DFT results

[HSE06 on r2SCAN+rVV10 geometries] a free-standing (001) film of 6 cation layers cut from polar orthorhombic (Pca21) ZrO2, polar axis c, at +1.5% biaxial strain, bare, faces named by its polarization as cut (remark: not checked against measurements): energy of the equally strained crystal that it was cut from relative to the bulk monoclinic (P21/c) phase without strain = 86.6 meV per cation
[r2SCAN on r2SCAN+rVV10 geometries] freestanding (011)-oriented Hf₀.₅Zr₀.₅O₂ thin film 8 cation layers thick, cut from the ferroelectric orthorhombic Pca2_1 phase, polar axis c, Hf and Zr in alternate planes, at +3% biaxial strain, bare, faces named by its polarization as cut (remark: not checked against measurements): energy of the equally strained crystal that it was cut from relative to the bulk monoclinic (P21/c) phase without strain = 106.9 meV per cation
[r2SCAN on r2SCAN+rVV10 geometries] a free-standing (111) film of 5 cation layers cut from cubic P-43m HfO2, at -4.5% biaxial strain, bare, held to its symmetry (remark: not checked against measurements): energy of the equally strained crystal that it was cut from relative to the bulk monoclinic (P21/c) phase without strain = 285.0 meV per cation